Computed values

Task: estimate the LAK on r2SCAN geometries result for an O atom (bonded to 1 In and 2 Ga; 3.33 Å from the defect) at interstitial H (charge +1; as a hydroxyl; nearest metals Ga at 2.5 Å, Zn at 2.5 Å, Zn at 2.9 Å, In at 3.1 Å and In at 3.4 Å) in low-density non-crystalline InGaZnO4 (mass density 5.24 g/cm³) (remark: such values missed their lab check; a learned potential made the glass).
Answer: C_Q(¹⁷O) 4.53 MHz